DFT results

| formula | symmetry | theory | remark | E_f [eV/atom] | observed |
|---|---|---|---|---|---|
| magnesium tin nitride | P3m1 | PET-OMat-S (machine-learned potential) | - | -0.30 | - |
| GST-124 | I-4m2 | r²SCAN+rVV10 | doubtful: it includes the strain energy of another functional's geometry | 0.01 | GeSb2Te4 (phase not stated): formation enthalpy -92 kJ/mol |
| Ge2BiGaS5 | P3m1 | rev-vdW-DF2 | - | -0.44 | - |
| WZrHf2Si4 | Pmm2 | PET-MAD-S 1.6 (machine-learned potential) | - | -0.35 | - |
| Hg2Pb2SeTe3 | Pm | GGA-PBEsol | - | -0.22 | - |
| GaIn2PAs2 | Imm2 | GGA-PBE | - | -0.26 | - |
| Tl2BiSbS4 | C2/m | GGA-PBEsol | - | -0.38 | - |
| MnZrSr2O6 | P4/mmm | GGA-PBE | not the ground state | -2.75 | - |